Calculated properties

At the ωB97M-V//ωB97X-D3(BJ) level, NiClBr⁻(g) → NiCl⁻(g) + Br(g) (remark: not checked against measurements; a ground state's spin is unsure) shows an energy change on dissociation at 0 K of 4.81 eV.

According to ωB97M-V//ωB97X-D3(BJ), ZrH2F2⁻(g) → ZrH2F⁻(g) + F(g) (remark: not checked against measurements; a ground state's spin is unsure) has an energy change on dissociation at 0 K of 6.96 eV.

At the ωB97M-V//ωB97X-D3(BJ) level, the gas-phase dissociation BCl2(OtBu)⁺ → BCl2 + OtBu⁺ (rearranged) (remark: not checked against measurements) shows an energy change on dissociation at 0 K of 1.61 eV.

At the ωB97M-V//ωB97X-D3(BJ) level, the gas-phase dissociation MoCl3(PMe3)⁻ → MoCl2(PMe3) + Cl⁻ (remark: not checked against measurements) shows an energy change on dissociation at 0 K of 2.26 eV.

At the ωB97M-V//ωB97X-D3(BJ) level, the gas-phase dissociation HfF2Cl⁻ → HfFCl + F⁻ (remark: not checked against measurements) shows an energy change on dissociation at 0 K of 4.63 eV.

At the ωB97M-V//ωB97X-D3(BJ) level, Br loss from RhBr2⁺ to give RhBr⁺ in the gas phase (remark: not checked against measurements; includes a large, rough spin-orbit shift; a ground state's spin is unsure) shows an energy change on dissociation at 0 K of 1.48 eV.

According to ωB97M-V//ωB97X-D3(BJ), the gas-phase dissociation Mo(MeCp)(CO)2⁺ → Mo(CO)2 + MeCp⁺ (remark: not checked against measurements; a ground state's spin is unsure) has an energy change on dissociation at 0 K of 5.77 eV.

At the ωB97M-V//ωB97X-D3(BJ) level, the gas-phase dissociation GeH(OH)2⁻ → GeH(OH) + OH⁻ (remark: not checked against measurements) shows an energy change on dissociation at 0 K of 2.92 eV.

According to ωB97M-V//ωB97X-D3(BJ), the fragmentation pathway [PbOF]⁺ → PbO + [F]⁺ (gas phase) (remark: not checked against measurements; unsure, as CCSD(T) disagrees; a ground state's spin is unsure) has an energy change on dissociation at 0 K of 10.60 eV.

According to ωB97M-V//ωB97X-D3(BJ), the gas-phase dissociation ZrCpF⁺ → ZrCp⁺ + F (remark: not checked against measurements) has an energy change on dissociation at 0 K of 6.34 eV.

According to ωB97M-V//ωB97X-D3(BJ), the dissociation of gaseous SnCl3(NiPr2)⁻ into SnCl3⁻ and NiPr2 (remark: not checked against measurements) has an energy change on dissociation at 0 K of 0.36 eV.

According to ωB97M-V//ωB97X-D3(BJ), VO2Cl⁻(g) → VO2⁻(g) + Cl(g) (remark: not checked against measurements; unsure, as CCSD(T) disagrees) has an energy change on dissociation at 0 K of 5.38 eV.

At the ωB97M-V//ωB97X-D3(BJ) level, gas-phase elimination of an atomic oxygen anion from ReO3F⁻ to leave ReO2F (remark: not checked against measurements) shows an energy change on dissociation at 0 K of 6.12 eV.

According to ωB97M-V//ωB97X-D3(BJ), the dissociation of MoO2Cl(OH)⁺ into MoO2Cl⁺ and OH in the gas phase (remark: not checked against measurements) has an energy change on dissociation at 0 K of 2.67 eV.

At the ωB97M-V//ωB97X-D3(BJ) level, the gas-phase dissociation TaO⁺ → Ta⁺ + O (remark: not checked against measurements; an atom's spin-orbit lowering may be too small) shows an energy change on dissociation at 0 K of 7.32 eV.

At the ωB97M-V//ωB97X-D3(BJ) level, the fragmentation pathway [BH2(CO)]⁺ → BH(CO) + [H]⁺ (gas phase) (remark: not checked against measurements) shows an energy change on dissociation at 0 K of 8.67 eV.

At the ωB97M-V//ωB97X-D3(BJ) level, the gas-phase dissociation MgH(NMe2)⁺ → Mg(NMe2)⁺ + H (remark: not checked against measurements; a ground state's spin is unsure) shows an energy change on dissociation at 0 K of 2.66 eV.

According to ωB97M-V//ωB97X-D3(BJ), the gas-phase dissociation SnH2(C2H4)⁺ → SnH(C2H4)⁺ + H (remark: not checked against measurements) has an energy change on dissociation at 0 K of 1.49 eV.

At the ωB97M-V//ωB97X-D3(BJ) level, the gas-phase dissociation Nb(vinyl)Cl4⁺ (rearranged) → Nb(vinyl)Cl3⁺ (rearranged) + Cl (remark: not checked against measurements) shows an energy change on dissociation at 0 K of 2.01 eV.

At the ωB97M-V//ωB97X-D3(BJ) level, gas-phase elimination of an atomic chlorine anion from AlCl3(PH3)⁻ to leave AlCl2(PH3) (remark: not checked against measurements) shows an energy change on dissociation at 0 K of 2.36 eV.

At the ωB97M-V//ωB97X-D3(BJ) level, CHF2CF2⁻(g) → C2F4⁻(g) + H(g) (parent molecule: 1,1,2,2-tetrafluoroethyl radical) (remark: not checked against measurements) shows an energy change on dissociation at 0 K of 3.77 eV.

At the ωB97M-V//ωB97X-D3(BJ) level, the gas-phase dissociation CF2Br2⁻ → CFBr2⁻ + F (remark: not checked against measurements) shows an energy change on dissociation at 0 K of 3.71 eV.

According to ωB97M-V//ωB97X-D3(BJ), the gas-phase dissociation B(CH2Ph)Cl2⁻ → B(CH2Ph)Cl⁻ + Cl (remark: not checked against measurements) has an energy change on dissociation at 0 K of 4.63 eV.

At the ωB97M-V//ωB97X-D3(BJ) level, the gas-phase dissociation GeCl3(OH)⁺ → GeCl3 + OH⁺ (remark: not checked against measurements) shows an energy change on dissociation at 0 K of 5.87 eV.

According to ωB97M-V//ωB97X-D3(BJ), the gas-phase dissociation AlClBr⁺ → AlCl⁺ + Br (remark: not checked against measurements) has an energy change on dissociation at 0 K of 3.78 eV.

At the ωB97M-V//ωB97X-D3(BJ) level, the gas-phase dissociation GaCl(NMe2)⁺ → Ga(NMe2) + Cl⁺ (remark: not checked against measurements) shows an energy change on dissociation at 0 K of 8.20 eV.

At the ωB97M-V//ωB97X-D3(BJ) level, the gas-phase dissociation In(OAc)⁺ → In + OAc⁺ (rearranged) (remark: not checked against measurements) shows an energy change on dissociation at 0 K of 3.23 eV.

At the ωB97M-V//ωB97X-D3(BJ) level, the gas-phase dissociation Zr(CF3)Cl3⁺ (rearranged) → ZrCl3⁺ + CF3 (remark: not checked against measurements) shows an energy change on dissociation at 0 K of 1.05 eV.

According to ωB97M-V//ωB97X-D3(BJ), the fragmentation pathway [CoF(CO)]⁺ → Co(CO) + [F]⁺ (gas phase) (remark: not checked against measurements; spin-contaminated) has an energy change on dissociation at 0 K of 14.27 eV.

At the ωB97M-V//ωB97X-D3(BJ) level, the gas-phase dissociation B(CH2SiMe3)Cl2⁻ → BCl2⁻ + CH2SiMe3 (remark: not checked against measurements; the ion is at best metastable) shows an energy change on dissociation at 0 K of 3.23 eV.

At the ωB97M-V//ωB97X-D3(BJ) level, the gas-phase dissociation ZrCpBr2⁺ → ZrBr2 + Cp⁺ (remark: not checked against measurements) shows an energy change on dissociation at 0 K of 6.24 eV.

At the ωB97M-V//ωB97X-D3(BJ) level, the gas-phase dissociation (CF3)2C=CH2⁺ → CF3C(CF2)CH2 + F⁺ (parent molecule: hexafluoroisobutene) (remark: not checked against measurements) shows an energy change on dissociation at 0 K of 10.98 eV.